Simulation summary

α-cristobalite SiO2(101) with 4.9 single silanols per nm², C atom (in C5H13O2Si; bonded to 3 H and C) of the adsorbed product of the step O-H* + Si(nPr)(OMe)3 → O-Si(nPr)(OMe)2* + MeOH, coverage 0.61 per nm²
functional: r2SCAN ΔSCF on r2SCAN+rVV10 geometries
remark: its lab check passed, but had no case like this; the product may have lower forms
BE(C 1s) relative to E_vac of the surface prior to adsorption (single-line experimental calibration): 290.20 eV